DFT results

Crystal & Symmetry & Case & Method & Remark & Result \\
\hline
Au$_5$Cu & P$\bar{6}$2m, No. 189 & (10$\bar{1}$0) face, slab thickness = 8.5 Å & r²SCAN+SOC & doubtful & DOS near E$_F$ (about ±0.2 eV) 0.290 states/eV per atom \\
FeAl$_5$ & I4/mcm, No. 140 & V$_{\mathrm{Al}}^{×}$ (2-fold site), 24-atom cell, Al-rich growth conditions & TM & doubtful: it includes the strain energy of another functional's geometry & defect formation enthalpy ΔH$_f$ 2.28 eV \\
Mn$_5$Si$_3$ & P6$_3$/mcm, No. 193 & Co$_{\mathrm{Mn}}$ (15-fold site), 1 out of 20 & HSEsol & - & DOS near E$_F$ (about ±0.4 eV) 0.300 states/eV per atom; spin polarisation in the vicinity of the Fermi level -29.03 %; highest spin moment of any atom 3.710 μ_B \\
ordered Hf$_{0.5}$Ti$_{0.5}$SiO$_4$ & Cm, No. 8 & V$_{\mathrm{O}}^{×}$ (site 2 of 8), 36-site supercell & r²SCAN0 & - & theoretical largest E$_g$ near the Fermi energy 2.761 eV; theoretical gap between the highest occupied and lowest unoccupied levels 2.062 eV; net spin magnetization integrated over the cell 0.000 μ_B; highest spin moment of any atom 0.621 μ_B \\